Calculated properties

Q: What does r2SCAN+rVV10 give for CoNb₄Te₄ (space group Pbam)?
A: The cell volume per atom is 26.0 Å^3/atom.

Task: estimate the HSE06 result for YAgSeS (space group R-3m).
Answer: theoretical smallest direct band-gap energy Eg,dir 2.53 eV and theoretical energy gap including spin-orbit interaction 2.40 eV

Q: What does r2SCAN give for Cu3Ti-type Cu₃Sn?
A: The elastic stiffness constant C44 is 36.3 GPa, the elastic stiffness constant C55 is 56.6 GPa and the elastic stiffness constant C66 is 62.8 GPa.

Q: What does r2SCAN give for EuNiAl₄Si₂ (space group P4/mmm)?
A: The closest Si–Si contact distance is 2.35 angstrom, the shortest Ni–Al distance is 2.45 angstrom and the shortest Eu–Si distance is 3.15 angstrom.

Q: What does r2SCAN give for Ta₅Au (space group Cmmm)?
A: The bulk modulus B0 is 208 GPa.

Q: What does r2SCAN give for Fe₃GaAl₂ (space group Pmmm)?
A: The cell volume per atom is 12.6 Å^3/atom.

Task: estimate the r2SCAN+rVV10 result for Sc₄GeBiTe₂ (space group P2/m).
Answer: DOS at the Fermi level (SOC included) 0.33 per eV per atom

Q: What does r2SCAN give for Y₂AgIn₂ (space group P4/mbm)?
A: The net magnetization is 0.04 μB per atom.

Task: estimate the r2SCAN result for Sc₂ZrAu₄Zn₂ (space group Amm2).
Answer: imaginary part of the interband dielectric function at 3 eV 11 and imaginary part of the interband dielectric function at 5 eV 8.6

Q: What does r2SCAN+U give for CaAc₃Mn₄O₁₂ (space group Amm2)?
A: The theoretical band gap in the semiconducting spin channel is 3.78 eV.

Task: estimate the r2SCAN result for Rb₃LiOsO₄ (space group C2/c).
Answer: electron effective mass along an axis tilted 4 degrees from [101] 11 m₀ and me* along b 19 m₀

Task: estimate the r2SCAN+rVV10 result for Rb2TeI6 (space group Fm-3m).
Answer: mean energy of the filled iodine 5p states measured from the valence band edge -1.33 eV